DFT results

Sn3Ge7C2 in Cm, Si substituting for Sn (site 1 of 3), 1 in 9 by DFT (r2SCAN) -> lattice constant a 14.33 Å, lattice constant b 3.869 Å, unit cell dimension c 9.474 Å, average nearest-neighbor distance at the 4-coordinate dopant site 2.400 Å, change in average atomic volume -1.754 %
ilmenite NiTiO3 in R-3, Sn substituting for Ni, 25% Sn by DFT (r2SCAN) (remark: not the ground state) -> lattice constant a 5.120 Å, unit cell dimension c 14.06 Å, average nearest-neighbor distance at the 6-coordinate dopant site 2.360 Å, change in average atomic volume 6.392 %
ilmenite-type ZnGeO₃, Pt on the Zn site, 1 in 8 by hybrid DFT (HSE06) -> lattice constant a 4.977 Å, unit cell dimension c 14.08 Å, average nearest-neighbor distance at the 3-coordinate dopant site 2.158 Å, change in average atomic volume 1.870 %
In4N2PAs in P-42m, Si substituting for P, 1 in 4 by DFT (r2SCAN) -> lattice constant a 5.471 Å, unit cell dimension c 5.585 Å, average nearest-neighbor distance at the 4-coordinate dopant site 2.545 Å, change in average atomic volume 0.492 %